DFT results

- La2Ni2O5 (C2/c), Se substituting for O (4-fold site), 1 in 20: r2SCAN meta-GGA net spin moment of the cell 8 μB, largest spin moment on one atom 1.592 μB
- MnSe (manganese monoselenide) (P4/nmm, No. 129), Sb_Mn center, 1/16 substitution: HSEsol net spin moment of the cell 4 μB, largest spin moment on one atom 4.312 μB
- HfTi2GeO8 (Cm, No. 8), Bi_Ti center (5-fold site), 1/6 substitution: vdW-DF-C09 net spin moment of the cell 1 μB, largest spin moment on one atom 0.212 μB
- ordered In0.4Ga0.6P0.2As0.8 (Cm, No. 8), V_As^0 center (next to 2 Ga and 2 In), 30-atom supercell: DFT-LDA (remark: doubtful) net spin moment of the cell 0.003 μB, largest spin moment on one atom 0.001 μB
- InGa5Sb6 (P2, No. 3), Ti_Ga center (site 2 of 3), 1/10 substitution: DFT-LDA (remark: doubtful: the moment doesn't fit the electron count, so bands are partly filled on this k-mesh) net spin moment of the cell 0.889 μB, largest spin moment on one atom 0.956 μB
- NaLa2FeO6 (R-3), Sr substituting for La, 1 in 6: DFT (PBEsol) net spin moment of the cell 10 μB, largest spin moment on one atom 2.252 μB
- ScInGaN3 (C2/m), neutral Sc vacancy, 24-atom cell: TASK net spin moment of the cell 3 μB, largest spin moment on one atom 0.503 μB
- K2PdF6 (potassium hexafluoropalladate(IV)) (P-3m1, No. 164), V_F^0 center, 27-atom supercell: DFT (PBEsol) net spin moment of the cell 1 μB, largest spin moment on one atom 0.514 μB
- CaZrTeO6 (P312), H substituting for O, 1 in 18: vdW-DF2 net spin moment of the cell 0.994 μB, largest spin moment on one atom 0.189 μB
- Pt7Cu (Fm-3m), Fe substituting for Pt (next to 12 Pt), 1 in 28: DFT (PBEsol) (remark: doubtful) net spin moment of the cell 3.632 μB
- AgNCO (P2_1/m, No. 11), Bi_C center, 1/8 substitution: MGGAC net spin moment of the cell 0.998 μB, largest spin moment on one atom 0.549 μB
- In3Al4P6As (Cm, No. 8), V_In^0 center (site 2 of 3), 42-atom supercell: DFT (PBEsol) (remark: doubtful) net spin moment of the cell 0.309 μB, largest spin moment on one atom 0.083 μB
- Bi4V2O11 (P-1, No. 2), neutral vanadium-on-Bi antisite (site 2 of 2), 34-atom supercell: Hartree-Fock net spin moment of the cell 2 μB, largest spin moment on one atom 1.730 μB
- YHOS (P21/m), Zr substituting for Y, 1 in 8: r2SCAN+D3(BJ) net spin moment of the cell 1 μB, largest spin moment on one atom 0.452 μB
- LiAlSe2 (lithium aluminum diselenide) (I-42d, No. 122), V_Al^0 center, 32-atom supercell: PBEsol+D3(BJ) net spin moment of the cell 1 μB, largest spin moment on one atom 0.603 μB
- Ag (metallic silver) (Fm-3m, No. 225), Gd_Ag center, 1/27 substitution: SOGGA net spin moment of the cell 6.993 μB, largest spin moment on one atom 6.811 μB